{"formula": "GaP (space group F-43m) doped with 3.9×10²⁰ cm⁻³ Te occupying 1.56% of the P sublattice", "case": "periodic neutral impurities, r2SCAN lattice of the undoped host, spin-orbit coupling neglected", "xc": "TASK on r²SCAN geometries", "remark": "not checked against measurements; the sampled k-points may miss some valleys", "Fermi level position with respect to the conduction band edge (E_F − E_c) [eV]": 0.145}
{"formula": "Ni", "sg": "Fm-3m", "case": "isolated [110] wire in vacuum, 0.46 nm in diameter,, 4 atoms in one repeat length", "xc": "GGA-PBEsol", "fractional coordination loss 1 − ⟨Z⟩/Z_bulk of the ideal cut (neighbors within 2.94 Å) [%]": 46, "share of atoms with fewer nearest neighbours than in the bulk (ideal cut) [%]": 100}
{"formula": "single interstitial W atom in a-HfO2", "case": "averaged over cells with only the lowest-energy site of each counted", "xc": "r²SCAN", "remark": "not checked against measurements; a learned potential made the glass", "(5+/6+) level relative to the valence band maximum [eV]": 1.83, "(4+/5+) level relative to the valence band maximum [eV]": 2.38, "(2+/4+) level relative to the valence band maximum [eV]": 2.76, "(0/2+) level relative to the valence band maximum [eV]": 3.16}
{"formula": "(110) facet of MgF2", "case": "ligand transfer F* + Al(CH3)3 → CH3* + AlF(CH3)2, which hands CH3 to a top Mg atom (originally bonded to 5 F; already with 1 CH3 in place of as many F), surface area of 1.58 nm² per cell", "xc": "rev-vdW-DF2//r²SCAN+rVV10", "remark": "not checked against measurements", "E_ads before reaction (negative = bound) [eV]": -1.12}
{"formula": "ZrSiO4", "sg": "I41/amd", "case": "P on Si's site next to P on Si's site, charge +1, spin 1/2, about Cs symmetry, nucleus: O with 1 P at 1.55 Å and 2 Zr at 2.24 to 2.33 Å, 4.37 Å from the atom with the most spin, mean of 2 alike", "xc": "HSE", "remark": "this charge is never the stable one", "isotropic hyperfine interaction with the oxygen-17 nucleus [MHz]": -2.66, "A_dip(¹⁷O) (A∥ = A_iso + 2A_dip) [MHz]": -0.19, "¹⁷O nuclear quadrupole coupling e²Qq/h [MHz]": -5.48, "EFG asymmetry (V_xx − V_yy)/V_zz": 0.37, "Voronoi atomic spin population ρ [electrons]": 0.001}
{"formula": "a-InGaO (In:Ga = 1:2)", "case": "Ga atom (bonded to 4 O; 3.40 Å from the defect) at an O vacancy holding two H (charge 0; as two H on metals; the missing O was bonded to 2 In and 1 Ga; nearest metals Ga at 1.9 Å, Ga at 2.7 Å, In at 2.9 Å, Ga at 3.2 Å and In at 3.3 Å)", "xc": "r²SCAN", "remark": "such values missed their lab check; a learned potential made the glass", "⁷¹Ga quadrupole coupling constant (C_Q) [MHz]": 24.9, "electric-field-gradient (EFG) asymmetry η": 0.86}
{"formula": "La on Ti's site in amorphous Ti35Al15N50", "case": "mean over sites", "xc": "PBEsol on r²SCAN geometries", "remark": "not checked against measurements; a learned potential made the glass; only 1 site gave a value; sites were chosen for an easy hop of the host's atom", "binding energy with an adjacent titanium vacancy, positive when binding is favorable [eV]": 1.93, "migration barrier into a neighboring Ti vacancy [eV]": 0.18}
{"formula": "Al diffusion along the (11-21)[1-100] symmetric tilt grain boundary in hcp Ru", "xc": "GGA-PBEsol", "remark": "the same calculation in r2SCAN missed its lab check", "ΔE for moving the solute from its most stable bulk Ru site to the segregation site (negative = downhill) [eV]": -0.60}
{"formula": "threefold-coordinated Si atom bonded to two O and one Si near the interface of SiO2 on Si0.75Ge0.25(110) strained to the in-plane lattice constant of Si", "case": "1.4 Å into the amorphous SiO2 from interface 1, total charge 0, reaction: Si• + H2S → Si-SH + H", "xc": "r²SCAN + transition-state theory with a kT/h prefactor", "remark": "one path at one site in one model; the bonds that change differ from those named; the released atom ends up bonded, not free; may include a change elsewhere in the stack; not checked against measurements", "decadic logarithm of the ZPVE-corrected rate constant of the reverse reaction in s⁻¹ at 125 °C": -5.4, "decadic logarithm of the ZPVE-corrected rate constant of the reverse reaction in s⁻¹ at 400 °C": 2.3}
{"formula": "alpha-Al2O3", "sg": "R-3c", "case": "Nb on Al's site, charge 0, spin 1, about C3 symmetry, nucleus: Al with 6 O at 1.84 to 1.98 Å, 3.57 Å from the atom with the most spin, mean of 3 alike", "xc": "PBEsol on HSE06 geometries", "Voronoi atomic spin population ρ [electrons]": 0.004}
{"formula": "amorphous InGaZnO4", "case": "Ga atom (neighbours O at 1.88, 1.93, 1.93 and 1.94 Å; H at 1.68 Å; nearest metal Ga at 3.05 Å; 1.68 Å from the defect) at an O vacancy holding one H (charge -1; as H on metal; the missing O was bonded to 1 In, 2 Ga and 1 Zn; nearest metals Zn at 1.9 Å, Ga at 1.9 Å, In at 2.5 Å, Ga at 2.9 Å and Ga at 3.1 Å)", "xc": "r²SCAN ΔSCF", "remark": "not checked against measurements; a learned potential made the glass; it may ionize in a larger cell; metals trap two of the electrons, and in HSE06 such forms are almost never as stable as charge +1; includes a lasting rearrangement of the glass; without the cell's charged background, about 0.2 eV higher per unit of positive charge", "Ga 2p BE shift vs. mean Ga BE of the defect-free film [eV]": 0.08}
{"formula": "formation of HCO* and OH* from HCOOH* on iridium (111) precovered with CO at an areal density of 7.8 × 10¹⁴ cm⁻²", "case": "in-plane cell area 1.03 nm²", "xc": "RPBE//rev-vdW-DF2", "remark": "the layer rearranges into a higher form than its reference, and a lower one may exist; any barrier to entering the layer is left out", "apparent activation barrier, referenced to the gas-phase reactant [eV]": 1.66}